Computed values

HSE06 hybrid DFT predicts that magnesium germanium arsenide [No. 122] has an atomic volume of 24.7 Å³ per atom. r2SCAN+rVV10 gives the sodium palladium fluoride Na2PdF5 [No. 15] a shear modulus μ of 13 GPa and a Young's modulus of 35 GPa. HSE06+D3 gives RbNbSBr4 [No. 5] a theoretical energy band gap of 2.58 eV. r2SCANh gives Y8HfTi3Sn4O28 [No. 10] a theoretical electronic band gap Eg with SOC included of 4.34 eV, a density ρ of 6.00 g/cm3 and an energy relative to competing phases of 13 meV per atom. r2SCAN meta-GGA predicts that the lithium cerium oxide LiCeO2 [No. 14] (remark: the magnetic order is undecided) has a largest atomic magnetic moment of 0.92 μ_B, a μ0M of 0.23 T and an energy by which FM order is favored over the best competing order of 0.0 meV per magnetic atom. HSE06 hybrid DFT predicts that CuIn2S3I [No. 8] has a formation energy per atom of -0.61 eV per atom. r2SCAN+rVV10 predicts that the (01-15) facet of MgHgSeS [No. 160] (remark: may be polar) has a surface energy γ of 0.60 J/m². r2SCAN meta-GGA gives the (311) facet of ordered Ge0.125Si0.875 [No. 215] a surface energy γ of 1.45 J/m². RPBE gives the (110) facet of D03 NdMg3 a RPBE-calculated hydrogen adsorption energy ΔE_H* of -0.454 eV, a RPBE-calculated adsorption energy E_ads for CO of -1.55 eV and a DFT-RPBE adsorption energy of atomic hydrogen minus that of CO of 1.10 eV. HSE06 hybrid DFT predicts that ZnWO4 [P2/c] has a theoretical energy band gap of 4.39 eV. r2SCAN+rVV10 gives LiNbO3-type PbZnO3 a magnetic moment per atom of 0.00 μ_B/atom. HSE06 with spin-orbit coupling where it matters, at 300 K predicts that Ba2YAlTe5 [Cmc21] has a m*_DOS,h (HSE06) of 0.52 m₀.